Computed values

Task: estimate the PBEsol + non-self-consistent spin-orbit coupling result for a self-supporting film (orientation (100), thickness 0.39 nm) of cubic platinum (Fm3̄m) (2-atomic-layer film with current flowing along [011] at 300 K) (remark: not checked against measurements).
Answer: ballistic conductance per width 6.68 G₀/nm, ballistic conductance per cross-sectional area 1.32 ×10¹⁵ S/m², ratio to the bulk's ballistic conductance per area 0.749 and ratio to the bulk's conductivity (at the same constant relaxation time) 0.522

Q: What does ωB97M-V//ωB97X-D3(BJ) give for the gas-phase dissociation tfac⁺ (rearranged) → CH3C(O)CHCCF3 + O⁺ (parent molecule: the neutral radical of the trifluoroacetylacetonato ligand) (remark: not checked against measurements)?
A: The dissociation energy at 0 K is 10.48 eV.